DFT results

With r²SCAN, we obtain for Pd2CuAgAu4 (P4/mmm) a bulk modulus B0 of 153 GPa.

With r²SCAN, we obtain for ScHf5C6 (C2/m) an interband imaginary permittivity ε″ at 3 eV of 8.1 and an interband imaginary permittivity ε″ at 5 eV of 7.1.

With r²SCAN+rVV10, we obtain for Rb2PtCl4F2 (I4/mmm) an occupation n_2p per F atom of 5.6 and a VBM-referenced center of mass of the occupied F 2p partial DOS of -2.91 eV.

Calculations on YCu3Co4O12 (Im-3) with r²SCAN+U yield a highest ν_NQR(O) of 2.48 MHz.

With r²SCAN+rVV10 shifted to the HSE06 gap, we obtain for KNpTe2 (R-3m) a calculated absorption threshold measured from the band-gap energy of 0.56 eV, a direct-transition absorption onset at α = 10 × 10⁴ cm⁻¹ of 2.03 eV and an ideal solar cell efficiency for a 0.5 μm thick absorber with direct absorption only of 16.9 %.

With r²SCAN, we obtain for Y2RhAuAl4 (Amm2) a modulus of elasticity in shear of 56.1 GPa, an E-modulus of 141 GPa, a Poisson ratio (ν) of 0.26, a ρ of 6.34 g/cm3, a bulk modulus B of 94.3 GPa and a universal anisotropic index of 0.64.

With r²SCAN+rVV10, we obtain for C8H10FeO4 (P-1) a ⟨q_Bader⟩(Fe) of 1.47 e, a ⟨q_Bader⟩(H) of 0.01 e, a ⟨q_Bader⟩(C) of 0.43 e and a ⟨q_Bader⟩(O) of -1.26 e.

Calculations on ScMgPt (Cmcm) with r²SCAN yield a ΔHf of -0.94 eV atom⁻¹.

With r²SCAN, we obtain for CoBiSb (Pmn2_1) an interband imaginary permittivity ε″ at 3 eV of 30 and an interband imaginary permittivity ε″ at 5 eV of 8.2.

With r²SCAN, we obtain for BaTi2O5 (C2) a stiffness matrix element C46 of -15.5 GPa.

With r²SCAN, we obtain for Dy3Ni6Al2 (Im-3m) an occupation n_5d per Dy atom of 2.3, a dysprosium 5d band centre (filled states only, Fermi level at zero) of -2.48 eV, an occupation n_3d per Ni atom of 8.9, a nickel 3d band centre (filled states only, Fermi level at zero) of -2.07 eV, an occupation n_3p per Al atom of 2.4 and an aluminum 3p band centre (filled states only, Fermi level at zero) of -3.20 eV.

With r²SCAN shifted to the HSE06 gap, we obtain for Na4MgNp3N8 (R-3m) a refractive index perpendicular to the c axis at 589 nm of 3.02 and a refractive index nc at 589 nm of 2.32.